First-principles data

compound & space group & theory & result \\
\hline
HfTa2Sn3 & C2/m & r²SCAN & heat of formation -0.18 eV atom⁻¹ \\
FeSbO$_4$ & I4$_1$md, No. 109 & r2SCAN+U & energy gain of noncollinear order over the lowest collinear state 0.0 meV per magnetic atom; energy lowering due to spin noncollinearity with the structure frozen 0.0 meV per magnetic atom; E(lowest coplanar or collinear) − E(noncoplanar) 0.0 meV per magnetic atom; E(trial's own order) − E(lowest order found, collinear or not) 0.0 meV per magnetic atom; net magnetization per magnetic atom after relaxation of the spin directions 0.00 Bohr magnetons; magnetization allowing for noncollinear spins 0.00 T \\